Relaxed structures from a DFT study of a free-standing 0.21 nm thick (11-20) film of Al3Ir (P63/mmc); 1 atomic layer

They can include metastable forms, forms that only their symmetry keeps from distorting, and reference structures, such as a clean host or a free molecule. Many lattices were held, and may come from another functional.

A film (6 Al and 2 Ir atoms), relaxed in PBEsol:
8
Lattice="7.3947 0 0 0 7.7377 0 0 0 15" pbc="T T F"
Ir 4.541 1.941 7.358
Ir 2.876 5.82 7.358
Al 2.459 0.569 7.519
Al 6.942 1.476 7.497
Al 2.481 3.391 7.504
Al 4.939 4.371 7.504
Al 0.475 6.286 7.496
Al 4.957 7.191 7.519

A film (6 Al and 2 Ir atoms), relaxed in PBEsol:
8
Lattice="7.3947 0 0 0 7.7377 0 0 0 15" pbc="T T F"
Al 2.423 0.51 7.5
Ir 4.487 1.934 7.5
Al 6.926 1.934 7.5
Al 2.423 3.359 7.5
Al 4.972 4.379 7.5
Al 0.468 5.803 7.5
Ir 2.908 5.803 7.5
Al 4.972 7.228 7.5

A film (6 Al and 2 Ir atoms), relaxed in r2SCAN:
8
Lattice="7.3947 0 0 0 7.7377 0 0 0 15" pbc="T T F"
Ir 4.547 1.944 7.356
Ir 2.87 5.818 7.356
Al 2.468 0.575 7.515
Al 6.932 1.441 7.499
Al 2.489 3.394 7.507
Al 4.928 4.367 7.507
Al 0.485 6.32 7.498
Al 4.95 7.186 7.515
